RuCpEt(CO)2 adsorbed on bare Co(0001), adsorbed without dissociation, 0.68/nm² by rev-vdW-DF2 => shortest adsorbate–surface C–Co distance 1.83 Å